First-principles data

Task: estimate the DFT (r2SCAN) result for Hf4Al2CN in P-3m1, trigonal.
Answer: calculated density 10.26 g cm⁻³, energy relative to competing phases 56 meV per atom, atomization energy per atom 6.60 eV per atom and DOS at E_F 0.37 per eV per atom